Simulation summary

BEEF-vdW run on MgTi4N5 in #71 (remark: doubtful: it includes the strain energy of another functional's geometry) finished: formation enthalpy = -1.52 eV per atom
vdW-DF3-opt1 run on Ti2Ga3 in #83 (remark: doubtful: it includes the strain energy of another functional's geometry) finished: formation enthalpy = -0.49 eV per atom
PET-OMAD-S (machine-learned potential) run on Cs3InBr4 in #139 finished: formation enthalpy = -1.57 eV per atom
DFT (LDA) run on HfZrCl8 in #3 (remark: doubtful: it includes the strain energy of another functional's geometry) finished: formation enthalpy = -2.03 eV per atom
SOGGA run on TaW2MoP4 in #187 (remark: doubtful: it includes the strain energy of another functional's geometry) finished: formation enthalpy = -0.71 eV per atom
DFT-r2SCAN run on Ag2HgSiOSe3 in #8 finished: formation enthalpy = -0.54 eV per atom
DFT-r2SCAN run on YRuSb2 in #129 finished: formation enthalpy = -0.73 eV per atom
DFT-PBEsol run on CaIrGa6 in P4/mmm finished: formation enthalpy = -0.40 eV per atom
DFT-PBEsol run on Pd4AgO8 in #12 finished: formation enthalpy = -0.36 eV per atom
DFT-HSE06 run on Sn4SbP2 in #166 (remark: doubtful: it includes the strain energy of another functional's geometry) finished: formation enthalpy = 0.06 eV per atom
PET-OMat-S (machine-learned potential) run on CaCoNiGe2 in I-4m2 finished: formation enthalpy = -0.49 eV per atom
r2SCAN+SOC run on Hf3S2Se3Te in Cm, sheet, 1 layer (remark: doubtful: it includes the strain energy of another functional's geometry) finished: formation enthalpy = -1.52 eV per atom